Simulation summary

Within transition-state theory on rev-vdW-DF2//r2SCAN+rVV10, the reaction HfCl4 → HfCl3* + Cl* (opening one of the surface's Si-O bonds) on a-SiO2 in the dried state (surface concentration of free OH: 1.4/nm²) with Si sites that are strained and exposed (1.45 nm² cell, gas at 10 Pa) (remark: this method missed its lab check on sticking probabilities; a higher saddle may lie on the way; one patch of a glass that a learned potential made; the slab has a lower form) is found to have an activation energy for reaction out of the adsorbed state from the Arrhenius equation at 250 °C of 0.39 eV, a log10 of the forward rate constant from the adsorbed state (s⁻¹) at 250 °C of 9.1, a log10 of the rate constant of the reverse reaction in s⁻¹ at 250 °C of -7.0 and a log10 of the reactive uptake coefficient at 250 °C of -0.1.

The reaction O-H* + HfCl4 → O-HfCl3* + HCl at a full inhibitor layer of trichloro(propyl)silane (bound by Si(nPr)Cl3 + H* → SiC3H7Cl2* + HCl; 2.5 per nm²), less one molecule per cell, on amorphous HfO2 film surface with an areal OH density of 6.7/nm² (1.19 nm² cell, gas at 10 Pa) was studied in transition-state theory on rev-vdW-DF2//r2SCAN+rVV10 (remark: not checked against measurements; one patch of a glass that a learned potential made; with estimated vibrations), where its activation energy for reaction out of the adsorbed state from the Arrhenius equation at 250 °C equals 0.87 eV, its log10 of the forward rate constant from the adsorbed state (s⁻¹) at 250 °C equals 4.8, its log10 of the rate constant of the reverse reaction in s⁻¹ at 250 °C equals 8.3, its EA (Arrhenius) for volatile product desorption at 250 °C equals 0.18 eV, its base-10 logarithm of the product desorption rate constant in s⁻¹ at 250 °C equals 12.5 and its log10 of the reactive uptake coefficient at 250 °C equals -0.1.